DFT results

AgBi₃S₅ (C2/m), (101̄) slab
functional: r2SCAN+rVV10
surface energy per unit area: 0.55 J m⁻²

Lu₂Cu₂Sn (P4/mbm), (100) slab
functional: DFT (r2SCAN)
surface energy per unit area: 1.43 J m⁻²

Mn₅Sn₇ (I4mm), (111) slab
functional: DFT (r2SCAN)
surface energy per unit area: 0.71 J m⁻²

Nb₅CuSn₃ (P6₃/mcm), (112̄2) slab
functional: r2SCAN+rVV10
surface energy per unit area: 2.09 J m⁻²

TlBSe₃ (Cc), (130) slab
functional: DFT (r2SCAN)
surface energy per unit area: 0.15 J m⁻²

TiAs (P63/mmc), (10-10) surface
functional: DFT (r2SCAN)
surface energy per unit area: 1.16 J m⁻²

Fe4RhGa2 (R-3m), (10-14) surface
functional: DFT (r2SCAN)
surface energy per unit area: 1.92 J m⁻²

La3CuSnS7 (P63), (10-11) surface
functional: DFT (r2SCAN)
remark: may be polar
surface energy per unit area: 0.67 J m⁻²